First-principles data

DFT-PBEsol run on tetragonal Zr2PdGe2 (P4/mbm), V_Ge×, supercell size: 30 atoms, reference: pure elements finished: formation energy = 2.48 eV
DFT-HSE06 run on cubic CuInAl4O8 (F-43m), V_Al×, supercell size: 28 atoms, reference: pure elements (remark: doubtful: it includes the strain energy of another functional's geometry) finished: formation energy = 8.34 eV
PET-OMat-S (machine-learned potential) run on triclinic In2Ga5P6As (P1), V_Ga× (site 1 of 5), supercell size: 42 atoms, reference: pure elements finished: formation energy = 3.91 eV
DFT-PBEsol run on hexagonal Sc6RuBi2 (P-62m), H_i×, supercell size: 27 atoms, reference: pure elements finished: formation energy = -0.85 eV
DFT-r2SCAN run on cubic ScTaFe4 (F-43m), N_i×, supercell size: 24 atoms, reference: pure elements finished: formation energy = -0.18 eV
DFT-r2SCAN run on trigonal BaBe2ZnB2O6F2 (P-3), V_F×, supercell size: 42 atoms, reference: pure elements finished: formation energy = 6.90 eV
DFT (LDA) run on rhombohedral Y8CGe3Te4 (R-3m), V_Te× (site 1 of 2), supercell size: 32 atoms, reference: pure elements (remark: doubtful: it includes the strain energy of another functional's geometry) finished: formation energy = 2.61 eV
DFT-PBEsol run on triclinic Hf2Ta3Mo3C8 (P1), V_Mo× (site 1 of 3), supercell size: 32 atoms, reference: pure elements finished: formation energy = 3.20 eV